| Compound | Space group | Case | Functional | Electronic DOS in a window of about ±0.2 eV centered on the Fermi energy [states/eV per atom] | Strain energy [meV atom⁻¹] | Stress along the uniaxial loading direction (positive for tension) [GPa] |
|---|---|---|---|---|---|---|
| Sn2CuAu2Ni | Immm | ε = +2.25% along [001], all other strain components zero | DFT-PBEsol | 0.439 | 5.304 | 4.178 |